When the point defect P<sub>As</sub> in InBaAs [Pnma, no. 62] (with 25% phosphorus) is calculated with LDA, the density of states within about 0.4 eV of the Fermi level is 0.240 states/eV per atom.
When the (11-20) surface of BaIr [R-3m] (8.7 Å film) is calculated with r2SCAN (remark: doubtful), the work function is 2.28 eV.
When SnGa<sub>3</sub>Pd [P2<sub>1</sub>/m, no. 11] is calculated with HSE06, the density of states within about 0.2 eV of the Fermi level is 0.280 states/eV per atom.
When the point defect Pd<sub>Si</sub> (site 1 of 2) in SiO<sub>2</sub> [C2/m, no. 12] (substituted fraction x = 1/12) is calculated with PBEsol+SOC, the net spin moment of the cell is 1.985 μB, the largest spin moment on one atom is 0.788 μB and the largest orbital moment on one atom, in size is 0.011 μB.
When the point defect H<sub>i</sub><sup>×</sup> in UMgBa<sub>2</sub>O<sub>6</sub> [Fm-3m, no. 225] (40-atom supercell, referenced to the pure elements) is calculated with PBEsol, the formation energy is 0.49 eV.
When Cd<sub>2</sub>Pd<sub>5</sub>Ag [I4/mmm, no. 139] is calculated with r2SCAN, the density is 11.04 g/cm³, the mean distance to the nearest neighbour is 2.803 Å, the lattice constant a is 5.887 Å, the lattice constant c is 7.510 Å, the mean distance from Ag to its 12 nearest neighbours is 2.850 Å and the mean distance from Pd to its 12 nearest neighbours is 2.850 Å.
When a (100) slab of ZnAu<sub>2</sub>Ca<sub>2</sub> (film thickness ~11 Å, plane indexed on the ordered lattice, Sr replacing the outermost Ca atoms) is calculated with r2SCAN, the work function is 2.55 eV.
When B6Sb [R-3m] is calculated with r2SCAN, the hole mass (harmonic mean over directions) is 0.494 m_e.